Computed values

We ran DFT-r2SCAN on the neutral Ge self-interstitial (Ge<sub>i</sub>) in ordered YNi<sub>2</sub>Sn<sub>0.5</sub>Ge<sub>1.5</sub> (#115) (supercell of 30 atoms) and found that its N(E) within ~0.4 eV of E<sub>F</sub> is 0.500 states/eV per atom.
When a neutral Ga-on-Hf antisite defect (GaHf) in GaMn<sub>4</sub>Hf (#216) (supercell of 24 atoms) is calculated with DFT-r2SCAN, the average outward displacement of the defect's nearest neighbors is -0.036 Å and the maximum change in position of a host atom is 0.072 Å.
When the (100) surface of Cs2GeI4 (I4/mmm) (5.8 Å film) is calculated with PET-OMat-S+D3(BJ) (machine-learned potential), the γ<sub>surf</sub> is 0.15 J m⁻².
We ran DFT-HSE06 on SnMgK<sub>2</sub>Te<sub>4</sub>(100) (#121) (12.8-Å-thick slab) and found that its E<sub>vac</sub> − E<sub>VBM</sub> is 6.00 eV.